Calculated properties

formula  symmetry  system  theory  remark  result
HfZrTiPd2Ni2As4  No. 6  -  HISS  -  computed gap between filled and empty levels 0.000 eV
InSn (001)  No. 59  t_film = 13.4 Å  HSE06 hybrid DFT  -  work function 4.17 eV
SrAu4Sn  No. 216  nickel incorporated on the gold sublattice (Ni_Au), 1 in every 16 substituted  r2SCAN meta-GGA  -  net spin moment of the cell 1 μB; largest spin moment on one atom 0.734 μB
Th2Al2C3  No. 58  zirconium incorporated on the thorium sublattice (Zr_Th), 1 in every 8 substituted  r2SCAN meta-GGA  -  substitution energy 0.49 eV
LaCuSO  R3m  -  TASK  -  onset of strong absorption (10 per μm) 3.582 eV; reflectance at 589 nm 14.49 %; refractive index at 589 nm 2.229; extinction coefficient at 589 nm 0.000; refractive index at 193 nm 2.301; extinction coefficient at 193 nm 1.030
BiInO3 (100)  No. 33  t_film = 11.9 Å  EV93  -  ionization potential 5.52 eV
Cs2K2ZnSb2  No. 166  neutral antimony-on-zinc antisite (Sb_Zn), supercell size: 28 atoms, reference: pure elements  vdW-DF-C09  doubtful: it includes the strain energy of another functional's geometry  formation energy 0.06 eV
beta-Ge3N4  No. 176  lithium incorporated on the germanium sublattice (Li_Ge), 1 in every 18 substituted  DFT (PBEsol)  -  substitution energy 4.72 eV
Bi2Se3 (100)  No. 11  t_film = 21.7 Å  r2SCAN+rVV10  doubtful: it includes the strain energy of another functional's geometry  surface energy 0.22 J/m²
Ba2PdZn3Ga4  No. 115  neutral missing zinc atom (v_Zn) (4-fold site), 30 atoms/cell  r2SCAN meta-GGA  -  density of states within about 0.4 eV of the Fermi level 0.478 states/eV per atom
TaIr8 (110)  No. 139  t_film = 11.6 Å  MS-PBEl  -  work function 5.23 eV
YPdZnGe2  No. 119  neutral germanium-on-palladium antisite (Ge_Pd), supercell size: 25 atoms, reference: pure elements  DFT-LDA  doubtful: it includes the strain energy of another functional's geometry  formation energy 2.73 eV